formula & symmetry & case & functional & distance between Ta and its nearest neighbor P in the +2 charge state [Å] & off-center distance of the Ta dopant, charge state +2 [Å] & distance between Ta and its nearest neighbor P in the +1 charge state [Å] & off-center distance of the Ta dopant, charge state +1 [Å] & distance between Ta and its nearest neighbor P in the 0 charge state [Å] & off-center distance of the Ta dopant, charge state 0 [Å] \\
\hline
cubic ordered In0.25Al0.75P & P-43m & Ta on the In site (Ta_In), alloy with an ordered atomic arrangement & r2SCAN & 2.42 & 0.02 & 2.45 & 0.01 & 2.47 & 0.00 \\